{"formula": "TiSnS4", "sg": "Imma", "case": "(110) surface, 5.0 Å film", "xc": "revTPSS", "calculated direct gap E_g,dir [eV]": 0.869}